DFT results

According to PET-MAD-S 1.6+D3(BJ) (machine-learned potential), Zn6SeO5 in P31m has an energy of mixing from ZnO and ZnSe in the P63mc structure of 70.74 meV/atom.